Computed values

Calculations on an isolated sheet of S2 Se2 Ti1 W1 with GGA-PBEsol yield a calculated E_gap of 0.00 eV. With GGA-PBEsol, we obtain for monoclinic Al1 Co6 Ir2 Ta3 (space group Cm) a lattice parameter a of 8.146 Å, a b of 4.951 Å, a unit cell dimension c of 8.207 Å, a density of 13.98 g/cm³, a mean distance to the closest neighbouring atom of 2.406 Å and a β angle of the conventional unit cell of 110.2 degrees. Calculations on YPb3 (space group Pm-3m) with PW91 yield a DOS within ~0.2 eV of E_F of 0.616 states/eV per atom, a shear modulus (VRH average) of 9.30 GPa, a modulus of elasticity (Hill average) of 26.29 GPa, a c11 of 54.59 GPa, a c12 of 48.07 GPa and a c44 of 18.14 GPa. Calculations on rhombohedral Co3 Ru1 Si4 (space group R3) (-0.5% uniaxial strain along [1-100]) with revPBE yield a DOS within ~0.2 eV of E_F of 0.562 states/eV per atom, an electron spin polarization in an energy window around E_F of -45.99 % and a largest local spin magnetic moment μ_spin of 0.277 μB. With PET-OMat-S (machine-learned potential), we obtain for rhombohedral Ag1 Al2 Cd4 Ir1 (space group R3m) (at 15 GPa) a cell volume per atom of 16.3 Å³ per atom. Calculations on monoclinic Ge1 S4 Se4 Sn2 Ti1 (space group C2) with r²SCAN yield a harmonic average of the effective mass of holes over crystal directions of 0.856 m0. Calculations on trigonal Se2 Sn3 Te1 (space group P-3m1) (+0.75% biaxial strain in the (0001) plane) with GGA-PBEsol yield a strain energy of 0.586 meV atom⁻¹ and a mean in-plane stress (negative in compression) of 0.534 GPa. With GGA-PBEsol, we obtain for Zn4S2SeTe (space group P3m1) (P3m1 order with 30% unlike pairs) an enthalpy of formation of -0.62 eV per atom.